Computed values

When Pd2AuSn2 [P3m1] is calculated with GGA-PBEsol, the density of states within about 0.2 eV of the Fermi energy is 0.327 states/eV per atom.
When the (110) surface of Sn [Fm-3m] (5.1 Å film) is calculated with r2SCAN meta-GGA, the density of states within about 0.2 eV of the Fermi energy is 0.661 states/eV per atom.
We ran GGA-PBEsol on the (0001) surface of Cu2Al3 [P-3m1] (5.0 Å film) (remark: doubtful) and found that its density of states within about 0.2 eV of the Fermi energy is 0.429 states/eV per atom.
When the (100) TiMoGe2Si2 surface [C2] (slab thickness = 8.4 Å) is calculated with GGA-PBE, the density of states within about 0.2 eV of the Fermi energy is 0.552 states/eV per atom.
We ran GGA-PBE on the (110) PdSn4 surface [Ccce] (slab thickness = 8.6 Å) and found that its density of states within about 0.2 eV of the Fermi energy is 0.462 states/eV per atom.
We ran optB88-vdW on the (110) surface of Nb2WCrN2 [P4mm] (8.7 Å film) (remark: doubtful) and found that its density of states within about 0.2 eV of the Fermi energy is 0.474 states/eV per atom.
When the (100) Ti2PtNiSi2 surface [Pmn21] (slab thickness = 5.6 Å) is calculated with r²SCAN+rVV10, the density of states within about 0.2 eV of the Fermi energy is 0.884 states/eV per atom.
We ran GGA-PBE on the (001) Ru2Rh surface [C2/c] (slab thickness = 8.5 Å) and found that its density of states within about 0.2 eV of the Fermi energy is 1.190 states/eV per atom.
We ran GGA-PBE on the (10-10) surface of ZrTa2C3 [P-3m1] (8.3 Å film) and found that its density of states within about 0.2 eV of the Fermi energy is 0.336 states/eV per atom.
When the (110) FePt2Ni surface [Pmmm] (slab thickness = 4.3 Å) is calculated with GGA-PBEsol, the density of states within about 0.2 eV of the Fermi energy is 1.212 states/eV per atom, the spin polarization near E_F is -40.98 % and the maximum site-projected spin moment is 3.143 μ_B.
We ran r2SCAN meta-GGA on the (100) PdNiGe2 surface [Pmn21] (slab thickness = 3.5 Å) and found that its density of states within about 0.2 eV of the Fermi energy is 0.603 states/eV per atom.
When the (11-20) hR3-calcium disilicide surface (slab thickness = 5.7 Å) is calculated with GGA-PBEsol, the density of states within about 0.2 eV of the Fermi energy is 0.421 states/eV per atom.